## AgAsS2 (C2/c)
r2SCAN meta-GGA results
shortest As–S bond length: 2.24 Å
shortest Ag–S bond length: 2.40 Å

## Sr8Ge3N4 (Cc)
r2SCAN+rVV10 results
shortest Ge–N bond length: 1.85 Å
shortest Sr–N bond length: 2.38 Å
shortest Sr–Ge bond length: 2.90 Å

## Na3Ce2InS6 (C2/m)
r2SCAN meta-GGA results
shortest In–S bond length: 2.68 Å
shortest Ce–S bond length: 2.85 Å
shortest Na–S bond length: 2.89 Å

## Mg10Zn3Ga3 (P-62m)
r2SCAN meta-GGA results
shortest Mg–Ga bond length: 2.76 Å
shortest Mg–Zn bond length: 2.79 Å